Computed values

- vacant O site near the interface of orthorhombic-phase Hf0.5Zr0.5O2(100) on amorphous Al2O3, d = 0.1 Å from interface 2 into a-Al2O3, first shell 2 Al / 1 Hf / 1 Zr: TASK (remark: one site in one model; a metastable level in HSE06; the same calculation in HSE06 missed its lab check) transition level above valence band of orthorhombic Hf0.5Zr0.5O2 (+1/0) 3.90 eV